Computed values

We ran r2SCAN with HSE06 band edges on the LaPd5/Si(111) interface (remark: this method failed its lab check) and found that its n-type barrier height is 0.61 eV and its p-type barrier height is 0.51 eV.
When the PtSi/Si(100) interface, with Sb segregated at the interface is calculated with r2SCAN with HSE06 band edges (remark: this method failed its lab check), the n-type barrier height is 0.62 eV and the p-type barrier height is 0.50 eV.
When AuSn(10-10) (P6_3/mmc) deposited on Gd2Ti2O7(110) (Fd-3m) is calculated with r2SCAN+rVV10, the shortest distance across the interface is 2.08 Å and the dipole-induced potential shift at the interface is 1.28 eV.
When a film of HfN(100) (Fm-3m) on GeAsSe(001) (Pnna) is calculated with r2SCAN+rVV10 with HSE06 band edges (remark: this method failed a lab check: a barrier's change between two metals on one substrate), the n-type barrier height is 0.92 eV and the p-type barrier height is 1.36 eV.
When substitutional S on the Ge site at the TiGe2(010)/Ge(001) interface (1.24×10¹⁴ atoms/cm²) is calculated with DFT-r2SCAN (remark: the contact is strongly strained; an idealized interface; this method failed its lab check), the ΔE vs. main interface site (Ge site, 3rd atomic layer of TiGe2) is 0.60 eV and the E_rel (Ge site, TiGe2 interior, main interface site = 0) is 1.16 eV.
We ran r2SCAN with HSE06 band edges on crystalline W3AlC4 on amorphous HfSiO4 with 4.5 O/nm² between them (remark: a learned potential made the glass; doubtful) and found that its p-type barrier height is 4.201 eV.
We ran r2SCAN+rVV10 on Pm-3m YAg(100) on Fd-3m ZnCr2O4(100) and found that its shortest distance across the interface is 2.11 Å and its dipole-induced potential shift at the interface is -1.88 eV.
When Ru2Si on Si(001), with segregated O is calculated with DFT-r2SCAN, the interface energy E_int is -1.05 J/m2.
We ran r2SCAN+rVV10 on Cmc21 WP2(010) on I4/mmm TiGa3(112) and found that its ideal work of separation (W_sep) is 1.93 J/m2, its shortest distance across the interface is 2.37 Å and its contact potential difference is 0.76 eV.
We ran r2SCAN+rVV10 on Al(111) (Fm-3m) deposited on InS(101) (Pnnm) (remark: this method failed a lab check: work of separation) and found that its ideal work of separation (W_sep) is 0.82 J/m2.
We ran HSE06+SOC on In0.1875Al0.0625Ga0.75As/In0.1875Al0.8125As on GaAs0.8125Sb0.1875(001) and found that its conduction band discontinuity ΔE_c (positive if higher in In0.1875Al0.8125As) is 0.491 eV, its valence band discontinuity ΔE_v (positive if higher in In0.1875Al0.0625Ga0.75As) is 0.426 eV, its calculated band gap E_g of In0.1875Al0.0625Ga0.75As is 1.054 eV and its calculated band gap E_g of In0.1875Al0.8125As is 1.971 eV.
When YCu2 on InAlAs2(001) is calculated with DFT-r2SCAN, the interface energy E_int is -0.73 J/m2.
When a film of YSi2(11-20) (P6/mmm) on RaF2(111) (Fm-3m) is calculated with r2SCAN+rVV10 with HSE06 band edges (remark: this method failed a lab check: a barrier's change between two metals on one substrate), the n-type barrier height is 2.20 eV and the p-type barrier height is 5.60 eV.
We ran r2SCAN+rVV10 with HSE06 band edges on a film of Ti8C5(01-12) (R-3m) on YInO3(10-10) (P6_3cm) (remark: this method failed a lab check: a barrier's change between two metals on one substrate) and found that its n-type barrier height is 0.05 eV and its p-type barrier height is 3.53 eV.
We ran r2SCAN+rVV10 on NbN(100) (Fm-3m) deposited on Zn2SnO4(001) (Imma) [spinel (100)] and found that its shortest distance across the interface is 2.15 Å and its dipole-induced potential shift at the interface is -0.48 eV.
We ran DFT-HSE06 on Sb in place of Si at the interface of TiSi(010) on Si(110) (1.59×10¹⁴ per cm²) (remark: an idealized interface; the same calculation in r2SCAN failed its lab check) and found that its change in n-type Schottky barrier height (doped − undoped) is -0.01 eV.